{"formula": "amorphous GaZnO_x (Ga/Zn = 1/2)", "case": "O atom (bonded to 1 Ga and 3 Zn; 3.72 Å from the defect) at interstitial H (charge +1; as a hydroxyl; nearest metals Zn at 2.3 Å, Zn at 2.5 Å, Ga at 2.6 Å, Zn at 2.8 Å and Ga at 2.9 Å)", "xc": "r2SCAN", "remark": "not checked against measurements; a learned potential made the glass; includes a lasting rearrangement of the glass; without the cell's charged background, about 0.2 eV higher per unit of positive charge; with the core hole its sign may differ", "initial-state oxygen 1s core-electron binding energy minus its mean value in the film without defects [eV]": 0.23, "initial-state ΔBE(O 1s) vs. the same atom without the defect [eV]": -0.20}
{"formula": "copper (Cu)", "sg": "Fm3̄m, No. 225", "case": "Ni_Cu-B_i pair, supercell size: 108 sites", "xc": "PBEsol on rescaled r²SCAN geometries", "remark": "not checked against measurements; the lone B has another site of nearly the same energy", "E_bind for the most energetically favourable geometry found (positive if bound) [eV]": 0.445}